Calculated properties

- Pd₁₂Zr₃Mg in P4/mmm, #123: MS1 density of states within about 0.4 eV of the Fermi level 0.436 states/eV per atom
- Mn₂TiS₆ in C2/m, #12: HSE06 hybrid DFT largest spin moment on one atom 3.363 μB
- (110)-oriented RuTi₅ surface in P4/mmm, #123, 8.5 Å film: DFT (PBEsol) surface energy 2.0 J/m²
- (11-20)-oriented NiPt₂Ru₃ surface in P3m1, #156, 5.4 Å film: HISS density of states within about 0.2 eV of the Fermi level 0.691 states/eV per atom
- ordered Sr₀.₅Ca₀.₅InAlTe₀.₅Se₃.₅ in P1, #1: HSE06 hybrid DFT calculated band gap 2.2 eV
- Sn2S3, neutral Sn-on-S antisite (3-fold site) in a sheet, 30-atom cell: HISS (remark: doubtful) calculated widest gap near the Fermi level 0.636 eV, calculated gap between filled and empty levels 0.636 eV
- (110)-oriented Ni₅As surface in C2/m, #12, 4.1 Å film: LDA (VWN) density of states within about 0.2 eV of the Fermi level 1.936 states/eV per atom
- (010)-oriented FeTlBr₃ surface in Pnma, #62, 5.7 Å film: HISS electron affinity 3.7 eV
- (110)-oriented Mn₅V₄Nb surface in P4/mmm, #123, 6.1 Å film: r2SCAN meta-GGA (remark: doubtful) mean distance to the nearest neighbour 2.504 Å, distance between the film's outermost nuclei 4.978 Å, shortest distance between two atoms 2.487 Å
- (11-20)-oriented HgMnRb₂Cl₆ surface in R-3, #148, 10.9 Å film: r2SCAN+rVV10 (remark: not the ground state) largest spin moment on one atom 4.478 μB
- W₅Nb₂Ta₂ in Immm, #71: r2SCAN+D3(BJ)-ATM volume 17 Å³ per atom
- (100)-oriented ZnBaP surface in C2/m, #12, 11.4 Å film: HSEsol+SOC (remark: doubtful: this k-mesh is coarse for a metal) electron affinity 2.8 eV